Task: estimate the r²SCAN result for Li3Lu2ScTe6 [P-31m, trigonal].
Answer: lowest optical-branch frequency at the BZ center (negative for an imaginary mode) 64.41 cm^-1, relative permittivity εr (electronic contribution, averaged over directions) 8.326 and n∞ (orientational average) 2.885

Task: estimate the GFN1-xTB (tight binding) result for ordered Sn0.4375Ge0.5625 [P3m1, trigonal].
Answer: lowest optical-branch frequency at the BZ center (negative for an imaginary mode) 17.72 cm^-1

Task: estimate the rVV10 result for Ti2Mo2Se5Te3 [P3m1] (+2% biaxial strain in the (0001) plane).
Answer: lowest optical-branch frequency at the BZ center (negative for an imaginary mode) 11.95 cm^-1

Task: estimate the PET-OMat-S (machine-learned potential) result for CaLa2InN [P4/mmm, tetragonal].
Answer: lowest optical-branch frequency at the BZ center (negative for an imaginary mode) 53.49 cm^-1